| crystal | space group | case | theory | remark | result |
|---|---|---|---|---|---|
| tetragonal RuIn3 | P4_2/mnm | uniaxially strained by -2.4% along [100] | MACE-MPA-0 (machine-learned potential) | - | strain energy 4.774 meV per atom; uniaxial normal stress (compression negative) -2.738 GPa |
| cubic perovskite TlNiF3 | Pm-3m | -2% biaxial strain in the (110) plane | HSE06 | - | strain energy 5.104 meV per atom; average of the two in-plane principal stresses (tension taken as positive) -3.014 GPa |
| orthorhombic Hf3Ta3Si4 | Amm2 | uniaxially strained by -1% along [100] | PET-OMAD-S (machine-learned potential) | - | strain energy 0.903 meV per atom; uniaxial normal stress (compression negative) -1.773 GPa |
| TaNb5P6 | Amm2 | -2% biaxial strain in the (100) plane | PET-MAD-S 1.6 (machine-learned potential) | - | strain energy 11.04 meV per atom; average of the two in-plane principal stresses (tension taken as positive) -5.725 GPa |
| NiAs-type BaO | P6_3/mmc | (10-10) biaxial strain, ε_∥ = -3%, ε_⊥ = 0 | r2SCAN | - | strain energy 23.33 meV per atom; average of the two in-plane principal stresses (tension taken as positive) -6.133 GPa |
| orthorhombic Ga4AlP2As3 | Imm2 | (010) biaxial strain, ε_∥ = +2.4%, ε_⊥ = 0 | PET-MAD-S 1.6 (machine-learned potential) | - | strain energy 12.85 meV per atom; average of the two in-plane principal stresses (tension taken as positive) 3.751 GPa |
| hexagonal Pd2Si | - | (11-20) biaxial strain, ε = -3% | PET-OMAD-S (machine-learned potential) | - | strain energy 12.61 meV per atom; average of the two in-plane principal stresses (tension taken as positive) -4.750 GPa |
| coesite (SiO2) | - | (010) biaxial strain, ε = -1.6% | Vashishta (force field) | - | strain energy 2.029 meV per atom; average of the two in-plane principal stresses (tension taken as positive) -1.754 GPa |
| hexagonal TiAgGa | P6_3/mmc | (0001) biaxial strain, ε = +1.5% | PBEsol | doubtful | strain energy 5.484 meV per atom |
| orthorhombic BaNiO2 | Cmcm | (100) biaxial strain, ε = +1.6% | HSE06 | doubtful: two programs disagree under PBEsol | strain energy 4.095 meV per atom |
| orthorhombic CaAgSb | Pnma | (001) biaxial strain, ε = +1% | PET-OMAD-S (machine-learned potential) | - | strain energy 1.171 meV per atom; average of the two in-plane principal stresses (tension taken as positive) 0.757 GPa |
| monoclinic MgHg2S3 | Cc | under uniaxial strain of +2.4% in the [010] direction, other dimensions fixed | PBEsol+D3(BJ) | - | strain energy 3.589 meV per atom; uniaxial normal stress (compression negative) 1.995 GPa |